DFT results

Compound; Space group; Case; Functional; Remark; Result; experimental value
WMoSe4; -; sheet; HSE03; -; valence band maximum below the vacuum level 5.53 eV; -
O7Pb3PtZr; I4mm, no. 107; -; SevenNet-0 (machine-learned potential); without LO-TO splitting; highest phonon wavenumber at q = 0 (without LO–TO splitting) 662 cm-1; -
CuMgO4Zn2; Cm, no. 8; -; MACE-MPA-0 (machine-learned potential); without LO-TO splitting; highest phonon wavenumber at q = 0 (without LO–TO splitting) 514 cm-1; -
Mg5ZnS6; C2/m; -; r2SCAN; -; "unit cell dimension a 19.00 Å; lattice parameter b 3.657 Å; unit cell dimension c 6.337 Å; ρ 3.034 g/cm³; average nearest-neighbour interatomic distance 2.575 Å; β angle of the conventional unit cell 109.4 °"; -
Mo2CuNiAl8; P4/mmm; -3.6% biaxial strain in the (100) plane, other dimensions held; PET-MAD-S 1.6 (machine-learned potential); -; "energy relative to the unstrained structure 39.21 meV/atom; half-trace of the in-plane stress tensor (compression negative) -11.12 GPa"; -
SeTeW; P63mc, no. 186; under biaxial strain of -0.75% in the (0001) plane; optB88-vdW; -; cell volume per atom 23.3 Å3/atom; -
cubic perovskite BaO3Sn; -; -; GLLB-SC; -; effective mass of electrons 0.21 mₑ; BaO3Sn (cubic perovskite, Pm-3m): electron mass = 0.36 m_e (film, 7.6e+20 carriers per cm³, degenerate n-type)
Hg4MgTe5; Imm2, no. 44; -; LDA; -; formation energy per atom -0.27 eV per atom; -
CaP2Zn2; P-3m1, no. 164; -; PBEsol; -; frequency of the lowest Γ-point optical mode (negative values denote imaginary frequencies) 92.61 cm-1; -
diamond cubic Si; Fd-3m, no. 227; -; PBE; -; "isotropic Poisson ratio (VRH) 0.204; hardness (Vickers, empirical estimate) 9.706 GPa; longitudinal wave velocity of the polycrystalline aggregate 8.702 km s⁻¹; transverse sound velocity vt of the polycrystalline aggregate 5.306 km s⁻¹; Debye temperature from elastic constants 638.2 K"; Poisson's ratio = 0.27 (298 K), microindentation hardness = 11.27 GPa, longitudinal speed of sound = 8.929 km/s (298 K, quasi-isotropic), transverse speed of sound = 5.41 km/s, Debye temperature = 645 K (single crystal, 280 K)
MoS2Se2Ti; Pm, no. 6; -; PBE+D3(BJ); -; avg. NN distance at the Ti site (6 neighbors) 2.496 Å; -
AgCuNi4Sn2; R-3m, no. 166; under biaxial strain of -0.8% in the (0001) plane; PBE; -; "N(E) within ~0.2 eV of EF 0.547 states/eV per atom; energy relative to the unstrained structure 1.487 meV/atom; half-trace of the in-plane stress tensor (compression negative) -2.179 GPa"; -